Computed values

lone N atom on free-standing graphene with a 90°-rotated C-C bond (Stone-Wales defect)
functional: HSE06-D3(BJ) on r2SCAN+rVV10 geometries
remark: barely checked against measurements; bonds of the sheet break open; new bonds form within the sheet
adsorption energy referenced to ½ N2, at the deepest site: 1.38 eV
ΔE_trap at the deepest site (relative to a pristine-sheet adatom, negative if trapped): -3.08 eV